Within HSE06 on r2SCAN+rVV10 geometries, ZrO$_2$ with the monoclinic P21/c structure and 6.25% cationic substitution by Ti (stress-free, one quasi-random Zr30Ti2O64 cell) (remark: not checked against measurements) is found to have a highest filled level relative to the polar Pca21 phase's (aligned at the anions) of 0.01 eV and a lowest empty level relative to the polar Pca21 phase's (aligned at the anions) of -0.03 eV.
the P21/c monoclinic phase of ZrO$_2$ with Mg dopants at 9.38% of cation sites and charge-neutralizing O vacancies at 4.69% of sites (stress-free, one quasi-random Zr29Mg3O61 cell) was studied in HSE06 on r2SCAN+rVV10 geometries (remark: not checked against measurements; a more distorted form of the stress-free polar phase is lower), where its highest filled level relative to the polar Pca21 phase's (aligned at the anions) equals -0.12 eV and its lowest empty level relative to the polar Pca21 phase's (aligned at the anions) equals -0.15 eV.
Within HSE06 on r2SCAN+rVV10 geometries, non-polar orthorhombic (Pbcn) HfO2 with Sr on 6.25% of the cation sites and compensating vacancies on 3.12% of the O sites, with the dopants filling adjacent cation planes in turn, normal to the polar phase's b axis (stress-free, Hf30Sr2O62 cell) (remark: not checked against measurements) is found to have a highest filled level relative to the polar Pca21 phase's (aligned at the anions) of -0.43 eV and a lowest empty level relative to the polar Pca21 phase's (aligned at the anions) of -0.24 eV.
Within HSE06 on r2SCAN+rVV10 geometries, tetragonal (P42/nmc) ZrO2 with Ge on 6.25% of the cation sites and uncompensated vacancies on 1.56% of the O sites (stress-free, one quasi-random Zr30Ge2O63 cell) (remark: not checked against measurements) is found to have a highest filled level relative to the polar Pca21 phase's (aligned at the anions) of 0.24 eV and a lowest empty level relative to the polar Pca21 phase's (aligned at the anions) of 0.51 eV.
Within HSE06 on r2SCAN+rVV10 geometries, the P21/c monoclinic phase of HfO$_2$ with La dopants at 18.8% of cation sites and charge-neutralizing O vacancies at 4.69% of sites (stress-free, one quasi-random Hf26La6O61 cell) (remark: not checked against measurements; the polar phase is strongly distorted) is found to have a highest filled level relative to the polar Pca21 phase's (aligned at the anions) of -0.08 eV and a lowest empty level relative to the polar Pca21 phase's (aligned at the anions) of 0.19 eV.
Within HSE06 on r2SCAN+rVV10 geometries, ZrO$_2$, tetragonal, S.G. P42/nmc, cation sites 3.12% In and 3.12% Ta (stress-free, one quasi-random Zr30InTaO64 cell) (remark: not checked against measurements) is found to have a highest filled level relative to the polar Pca21 phase's (aligned at the anions) of -0.17 eV and a lowest empty level relative to the polar Pca21 phase's (aligned at the anions) of 0.14 eV.
Within HSE06 on r2SCAN+rVV10 geometries, Bi-doped antipolar orthorhombic Pbca ZrO$_2$ with 12.5% Bi on the cation sites and 3.12% charge-compensating O vacancies on the O sites (stress-free, one quasi-random Zr28Bi4O62 cell) (remark: not checked against measurements) is found to have a highest filled level relative to the polar Pca21 phase's (aligned at the anions) of 0.05 eV and a lowest empty level relative to the polar Pca21 phase's (aligned at the anions) of 0.09 eV.
charge-compensated La-doped tetragonal Hf$_{0.5}$Zr$_{0.5}$O$_2$ (P42/nmc) with La on 12.5% of cation sites and vacancies on 3.12% of O sites (stress-free, one quasi-random Hf14Zr14La4O62 cell) was studied in HSE06 on r2SCAN+rVV10 geometries (remark: not checked against measurements; the tetragonal cell is distorted, and is tetragonal only on average), where its highest filled level relative to the polar Pca21 phase's (aligned at the anions) equals -0.03 eV and its lowest empty level relative to the polar Pca21 phase's (aligned at the anions) equals 0.13 eV.
t-Hf$_{0.5}$Zr$_{0.5}$O$_2$ (space group P42/nmc) co-doped with 3.12% Y and 3.12% Ga on cation sites plus 1.56% compensating V_O per O site (stress-free, one quasi-random Hf15Zr15YGaO63 cell) was studied in HSE06 on r2SCAN+rVV10 geometries (remark: not checked against measurements), where its highest filled level relative to the polar Pca21 phase's (aligned at the anions) equals -0.12 eV and its lowest empty level relative to the polar Pca21 phase's (aligned at the anions) equals 0.55 eV.
Within HSE06 on r2SCAN+rVV10 geometries, antipolar orthorhombic (Pbca) HfO2 with Y on 12.5% of the cation sites and compensating vacancies on 3.12% of the O sites, with the dopants filling adjacent cation planes in turn, normal to the polar phase's a axis (stress-free, Hf28Y4O62 cell) (remark: not checked against measurements) is found to have a highest filled level relative to the polar Pca21 phase's (aligned at the anions) of -0.08 eV and a lowest empty level relative to the polar Pca21 phase's (aligned at the anions) of -0.09 eV.
Within HSE06 on r2SCAN+rVV10 geometries, Ge-doped antipolar orthorhombic Pbca ZrO$_2$ with 6.25% of the cation sites occupied by Ge (stress-free, one quasi-random Zr30Ge2O64 cell) (remark: not checked against measurements) is found to have a highest filled level relative to the polar Pca21 phase's (aligned at the anions) of 0.12 eV and a lowest empty level relative to the polar Pca21 phase's (aligned at the anions) of -0.35 eV.
Sn-doped antipolar orthorhombic Pbca Hf$_{0.5}$Zr$_{0.5}$O$_2$ with 12.5% of the cation sites occupied by Sn (stress-free, one quasi-random Hf14Zr14Sn4O64 cell) was studied in HSE06 on r2SCAN+rVV10 geometries (remark: not checked against measurements), where its highest filled level relative to the polar Pca21 phase's (aligned at the anions) equals -0.11 eV and its lowest empty level relative to the polar Pca21 phase's (aligned at the anions) equals -0.08 eV.
(La, Y)-codoped Hf$_{0.5}$Zr$_{0.5}$O$_2$ in the antipolar Pbca structure (6.25% and 6.25% cation substitution, respectively, with compensating vacancies at 3.12% of O sites) (stress-free, one quasi-random Hf14Zr14La2Y2O62 cell) was studied in HSE06 on r2SCAN+rVV10 geometries (remark: not checked against measurements), where its highest filled level relative to the polar Pca21 phase's (aligned at the anions) equals -0.05 eV and its lowest empty level relative to the polar Pca21 phase's (aligned at the anions) equals -0.14 eV.
Within HSE06 on r2SCAN+rVV10 geometries, Mg-doped antipolar orthorhombic Pbca HfO$_2$ with 3.12% Mg on the cation sites and 1.56% charge-compensating O vacancies on the O sites (stress-free, one quasi-random Hf31MgO63 cell) (remark: not checked against measurements) is found to have a highest filled level relative to the polar Pca21 phase's (aligned at the anions) of -0.09 eV and a lowest empty level relative to the polar Pca21 phase's (aligned at the anions) of 0.02 eV.
Within HSE06 on r2SCAN+rVV10 geometries, tetragonal (P42/nmc) ZrO2 with Ga on 6.25% of the cation sites and Ta on 6.25% of the cation sites (stress-free, one quasi-random Zr28Ga2Ta2O64 cell) (remark: not checked against measurements) is found to have a highest filled level relative to the polar Pca21 phase's (aligned at the anions) of -0.07 eV and a lowest empty level relative to the polar Pca21 phase's (aligned at the anions) of 0.04 eV.
Within HSE06 on r2SCAN+rVV10 geometries, tetragonal HfO$_2$ in P42/nmc with Zr on 75% of cation sites, dopants filling adjacent cation planes in sequence, normal to c of the polar phase (stress-free, Zr24Hf8O64 cell) (remark: not checked against measurements) is found to have a highest filled level relative to the polar Pca21 phase's (aligned at the anions) of -0.21 eV and a lowest empty level relative to the polar Pca21 phase's (aligned at the anions) of 0.03 eV.
Within HSE06 on r2SCAN+rVV10 geometries, antipolar orthorhombic (Pbca) ZrO$_2$ with Si on 3.12% of cation sites and uncompensated O vacancies on 3.12% of O sites (stress-free, one quasi-random Zr31SiO62 cell) (remark: not checked against measurements) is found to have a highest filled level relative to the polar Pca21 phase's (aligned at the anions) of -0.28 eV and a lowest empty level relative to the polar Pca21 phase's (aligned at the anions) of -0.20 eV.
Within HSE06 on r2SCAN+rVV10 geometries, charge-compensated Yb-doped tetragonal HfO$_2$ (P42/nmc) with Yb on 12.5% of cation sites and vacancies on 3.12% of O sites (stress-free, one quasi-random Hf28Yb4O62 cell) (remark: not checked against measurements; the tetragonal cell is distorted, and is tetragonal only on average; 4f levels left out) is found to have a highest filled level relative to the polar Pca21 phase's (aligned at the anions) of -0.11 eV and a lowest empty level relative to the polar Pca21 phase's (aligned at the anions) of 0.43 eV.
Within HSE06 on r2SCAN+rVV10 geometries, (Al, Ce)-codoped HfO$_2$ in the antipolar Pbca structure (6.25% and 3.12% cation substitution, respectively, with compensating vacancies at 1.56% of O sites) (stress-free, one quasi-random Hf29Al2CeO63 cell) (remark: not checked against measurements) is found to have a highest filled level relative to the polar Pca21 phase's (aligned at the anions) of -0.08 eV and a lowest empty level relative to the polar Pca21 phase's (aligned at the anions) of 0.30 eV.
antipolar orthorhombic (Pbca) Hf0.5Zr0.5O2 with Sb on 18.8% of the cation sites and compensating vacancies on 4.69% of the O sites (stress-free, one quasi-random Hf13Zr13Sb6O61 cell) was studied in HSE06 on r2SCAN+rVV10 geometries (remark: not checked against measurements; the antipolar phase is strongly distorted), where its highest filled level relative to the polar Pca21 phase's (aligned at the anions) equals 0.37 eV and its lowest empty level relative to the polar Pca21 phase's (aligned at the anions) equals -0.12 eV.
Y-doped antipolar orthorhombic Pbca ZrO$_2$ with 6.25% Y on the cation sites and 1.56% charge-compensating O vacancies on the O sites (stress-free, one quasi-random Zr30Y2O63 cell) was studied in HSE06 on r2SCAN+rVV10 geometries (remark: not checked against measurements), where its highest filled level relative to the polar Pca21 phase's (aligned at the anions) equals -0.10 eV and its lowest empty level relative to the polar Pca21 phase's (aligned at the anions) equals -0.01 eV.
charge-compensated Co-doped tetragonal ZrO$_2$ (P42/nmc) with Co on 9.38% of cation sites and vacancies on 4.69% of O sites (stress-free, one quasi-random Zr29Co3O61 cell) was studied in HSE06 on r2SCAN+rVV10 geometries (remark: not checked against measurements), where its highest filled level relative to the polar Pca21 phase's (aligned at the anions) equals 0.01 eV and its lowest empty level relative to the polar Pca21 phase's (aligned at the anions) equals 0.03 eV.
antipolar Pbca ZrO$_2$ co-doped with 3.12% La on the cation sublattice and 1.56% F on the anion sublattice (stress-free, one quasi-random Zr31LaO63F cell) was studied in HSE06 on r2SCAN+rVV10 geometries (remark: not checked against measurements), where its highest filled level relative to the polar Pca21 phase's (aligned at the anions) equals -0.06 eV and its lowest empty level relative to the polar Pca21 phase's (aligned at the anions) equals -0.19 eV.
Within HSE06 on r2SCAN+rVV10 geometries, non-polar orthorhombic (Pbcn) HfO2 with Lu on 6.25% of the cation sites and Ta on 6.25% of the cation sites (stress-free, one quasi-random Hf28Lu2Ta2O64 cell) (remark: not checked against measurements) is found to have a highest filled level relative to the polar Pca21 phase's (aligned at the anions) of -0.36 eV and a lowest empty level relative to the polar Pca21 phase's (aligned at the anions) of 0.16 eV.
Within HSE06 on r2SCAN+rVV10 geometries, the P21/c monoclinic phase of Hf$_{0.5}$Zr$_{0.5}$O$_2$ with Y dopants at 12.5% of cation sites and charge-neutralizing O vacancies at 3.12% of sites (stress-free, one quasi-random Hf14Zr14Y4O62 cell) (remark: not checked against measurements) is found to have a highest filled level relative to the polar Pca21 phase's (aligned at the anions) of -0.03 eV and a lowest empty level relative to the polar Pca21 phase's (aligned at the anions) of -0.18 eV.
(Al, Y)-codoped ZrO$_2$ in the antipolar Pbca structure (3.12% and 3.12% cation substitution, respectively, with compensating vacancies at 1.56% of O sites) (stress-free, one quasi-random Zr30AlYO63 cell) was studied in HSE06 on r2SCAN+rVV10 geometries (remark: not checked against measurements), where its highest filled level relative to the polar Pca21 phase's (aligned at the anions) equals -0.12 eV and its lowest empty level relative to the polar Pca21 phase's (aligned at the anions) equals 0.06 eV.
charge-compensated Sr-doped tetragonal Hf$_{0.5}$Zr$_{0.5}$O$_2$ (P42/nmc) with Sr on 3.12% of cation sites and vacancies on 1.56% of O sites (stress-free, one quasi-random Zr16Hf15SrO63 cell) was studied in HSE06 on r2SCAN+rVV10 geometries (remark: not checked against measurements; the tetragonal cell is distorted, and is tetragonal only on average), where its highest filled level relative to the polar Pca21 phase's (aligned at the anions) equals -0.02 eV and its lowest empty level relative to the polar Pca21 phase's (aligned at the anions) equals 0.46 eV.
Within HSE06 on r2SCAN+rVV10 geometries, monoclinic HfO$_2$, space group P21/c, with La on 12.5% and Mo on 6.25% of cation sites (stress-free, one quasi-random Hf26La4Mo2O64 cell) (remark: not checked against measurements; the monoclinic phase is strongly distorted) is found to have a highest filled level relative to the polar Pca21 phase's (aligned at the anions) of -0.07 eV and a lowest empty level relative to the polar Pca21 phase's (aligned at the anions) of 0.12 eV.
(Ga, Sc)-codoped ZrO$_2$ in the antipolar Pbca structure (6.25% and 6.25% cation substitution, respectively, with compensating vacancies at 3.12% of O sites) (stress-free, one quasi-random Zr28Ga2Sc2O62 cell) was studied in HSE06 on r2SCAN+rVV10 geometries (remark: not checked against measurements; the polar phase is strongly distorted), where its highest filled level relative to the polar Pca21 phase's (aligned at the anions) equals -0.01 eV and its lowest empty level relative to the polar Pca21 phase's (aligned at the anions) equals -0.11 eV.
Within HSE06 on r2SCAN+rVV10 geometries, t-Hf$_{0.5}$Zr$_{0.5}$O$_2$ (space group P42/nmc) co-doped with 6.25% La and 3.12% Ti on cation sites plus 1.56% compensating V_O per O site (stress-free, one quasi-random Zr15Hf14La2TiO63 cell) (remark: not checked against measurements) is found to have a highest filled level relative to the polar Pca21 phase's (aligned at the anions) of -0.09 eV and a lowest empty level relative to the polar Pca21 phase's (aligned at the anions) of 0.44 eV.
Mo:Hf$_{0.5}$Zr$_{0.5}$O$_2$, monoclinic P21/c, with Mo on 12.5% and compensating vacancies on 6.25% of the cation sites (stress-free, one quasi-random Zr14Hf12Mo4O64 cell) was studied in HSE06 on r2SCAN+rVV10 geometries (remark: not checked against measurements), where its highest filled level relative to the polar Pca21 phase's (aligned at the anions) equals -0.02 eV and its lowest empty level relative to the polar Pca21 phase's (aligned at the anions) equals -0.11 eV.
m-HfO$_2$ (space group P21/c) with uncompensated oxygen vacancies at 6.25% of oxygen sites (stress-free, Hf32O60 cell) was studied in HSE06 on r2SCAN+rVV10 geometries (remark: not checked against measurements), where its highest filled level relative to the polar Pca21 phase's (aligned at the anions) equals 0.17 eV and its lowest empty level relative to the polar Pca21 phase's (aligned at the anions) equals 0.31 eV.